DFT (LDA) predicts that AlNi (P4/mmm, No. 123) (same cell size and shape as AlCu) has a density of states within about 0.2 eV of the Fermi level of 0.492 states/eV per atom, a mean Fermi velocity of 6.462 10⁵ m/s and a largest spin moment on one atom of 0.000 μB.
DFT-PBE gives Hf3Zr3N4 (C2/m) (+3% uniaxial strain along [001]) a density of states within about 0.2 eV of the Fermi level of 0.418 states/eV per atom, an energy relative to the unstrained cell of 11.89 meV/atom and a uniaxial stress, positive in tension of 8.930 GPa.
DFT-PBE gives YTaCu₂Si₄ (P4mm, No. 99) ((110) in-plane biaxial strain of +1.6%) a density of states within about 0.2 eV of the Fermi level of 0.277 states/eV per atom, an energy relative to the unstrained cell of 6.247 meV/atom and a mean in-plane stress, positive in tension of 3.782 GPa.
DFT-PBEsol predicts that hcp Cd ((0001) in-plane biaxial strain of -4.5%) (remark: doubtful) has a density of states within about 0.2 eV of the Fermi level of 0.222 states/eV per atom, a mean Fermi velocity of 14.73 10⁵ m/s and an energy relative to the unstrained cell of 65.81 meV/atom.
DFT (r2SCAN) gives B2 CoGa a density of states within about 0.2 eV of the Fermi level of 0.530 states/eV per atom and a mean Fermi velocity of 2.793 10⁵ m/s.
DFT (r2SCAN) gives Si₅C₃ (Pm, No. 6) ([100] axis strained uniaxially by +1%) a density of states within about 0.2 eV of the Fermi level of 0.124 states/eV per atom, an energy relative to the unstrained cell of 1.267 meV/atom and a uniaxial stress, positive in tension of 3.205 GPa.
DFT-PBEsol gives RuCoNiSi₆ (P3m1, No. 156) ([112̄0]–[0001] shear strain: +1.5%) a density of states within about 0.2 eV of the Fermi level of 0.351 states/eV per atom, an energy relative to the unstrained cell of 0.481 meV/atom and a shear stress of 0.792 GPa.
DFT-PBEsol predicts that L10 NiFe (P4/mmm) (+2% biaxial strain in the (110) plane) has a density of states within about 0.2 eV of the Fermi level of 0.642 states/eV per atom, a mean Fermi velocity of 4.497 10⁵ m/s, a spin polarisation near the Fermi level of -28.48 %, a largest spin moment on one atom of 2.537 μB, an energy relative to the unstrained cell of 5.748 meV/atom and a mean in-plane stress, positive in tension of 4.047 GPa. Experiment gives unstrained Fe0.5Ni0.5 (alloy, Fm-3m) an ordered moment of 2.6 μB (for Fe, neutron diffraction and magnetometry).